Formula  System  Method  Remark  Mean length of the Cd atom's bonds to the host (in the second atomic layer (a fourfold site)) [Å]  Mean length of the Cd atom's bonds to the host (in the second atomic layer (a threefold site)) [Å]  Average cadmium–host bond distance in the fourth atomic layer [Å]  Mean distance from cadmium in the sixth atomic layer to its bonded host neighbours [Å]
clean β2(2×4) reconstruction of GaAs(001)  neutral Cd atom on Ga's site, surface supercell of 2.55 nm²  r2SCAN+rVV10  a carrier lies partly on the slab's underside  2.67  2.57  2.62  2.59